Simulation summary

Crystal & Case & Theory & Remark & Result \\
\hline
low-density amorphous structure of InGaZnO4 at 4.75 grams per cubic centimetre & In atom (bonded to 4 O; 2.66 Å from the defect) at an O vacancy holding two H (charge +2; as one H on metal and a hydroxyl; the missing O was bonded to 1 In and 3 Zn; nearest metals Zn at 1.9 Å, In at 1.9 Å, Zn at 2.0 Å, Zn at 3.1 Å and Zn at 3.2 Å) & r2SCAN meta-GGA & such values missed their lab check, which had only other elements; a learned potential made the glass & quadrupole coupling C_Q of ¹¹⁵In -230 MHz; field-gradient asymmetry η 0.72 \\
benzotriazole adsorbed on α-quartz SiO2(0001) with 9.7 geminal silanols per nm² & coverage 0.70 per nm², intact & RPBE-D3//r2SCAN+rVV10 & the same calculation in r2SCAN+rVV10 missed its lab check & adsorption energy (negative if bound) -0.65 eV \\
pristine ruthenium (0001) substrate & N atom (bonded to 2 C and Hf, and to Ru of the surface; one of 3 alike) of intact adsorbed Hf(NEtMe)4, θ = 0.63 nm⁻² & PBEsol ΔSCF on r2SCAN+rVV10 geometries & its lab check passed, but had no case like this & core-level N 1s binding energy (from the Fermi level, calibrated to one measured line) 398.76 eV \\
amorphous HfO2 with 6.7 F per nm² & etch step HF(g) → F (on 1 Hf) + H (on 1 O) (HF splitting its H-F bond, starting over Hf and O), 1.19 nm² cell & rev-vdW-DF2//r2SCAN+rVV10 & not checked against measurements; one patch of a glass that a learned potential made; the surface is metastable, as it has a lower form & adsorption energy before reaction (negative if bound) -0.49 eV; reaction energy (from the separated reactants to the product) -1.01 eV; energy of the same dissociation (from the separated reactants to its lowest product found, which may be bonded otherwise than in the equation) -1.05 eV \\